Simulation summary

r2SCAN+rVV10 predicts that InOF-1 (C16H8In2O10) has a C 2p electron count per atom (filled states) of 2.6, a barycentre of the filled part of the C 2p band referenced to the valence band edge Ev of -4.67 eV, an O 2p electron count per atom (filled states) of 4.7 and a barycentre of the filled part of the O 2p band referenced to the valence band edge Ev of -3.24 eV.

r²SCAN gives Nb6WAl intermetallic (Amm2) a Nb 4d electron count per atom (filled states) of 4.3, an occupied Nb 4d band centre relative to EF of -1.82 eV, a W 5d electron count per atom (filled states) of 4.9, an occupied W 5d band centre relative to EF of -1.98 eV, an Al 3p electron count per atom (filled states) of 2.3 and an occupied Al 3p band centre relative to EF of -2.56 eV.

r2SCAN+rVV10 gives C15H13N3OS2 (P-1) a N 2p electron count per atom (filled states) of 3.6, a barycentre of the filled part of the N 2p band referenced to the valence band edge Ev of -4.53 eV, a S 3p electron count per atom (filled states) of 3.8 and a barycentre of the filled part of the S 3p band referenced to the valence band edge Ev of -3.38 eV.

r²SCAN predicts that SrZnZr2N4 (Cmcm) has a bulk modulus of 166 GPa.

r²SCAN gives Ba4Au9Al13 intermetallic (P-6m2) an interband ε2 at 3 eV of 11 and an interband ε2 at 5 eV of 4.8.

r²SCAN predicts that MnFeB (manganese iron boride) (Pmma) has a volume of 9.6 Å^3/atom.

HSE06 gives Tl2PbHfSe4 (thallium lead hafnium selenide) (C2/c) a theoretical Eg of 1.03 eV.

r²SCAN predicts that AgAuZn4 (C2/m) has an Ag 4d electron count per atom (filled states) of 9.9, an occupied Ag 4d band centre relative to EF of -5.60 eV, an Au 5d electron count per atom (filled states) of 9.8, an occupied Au 5d band centre relative to EF of -5.38 eV, a Zn 3d electron count per atom (filled states) of 10 and an occupied Zn 3d band centre relative to EF of -7.98 eV.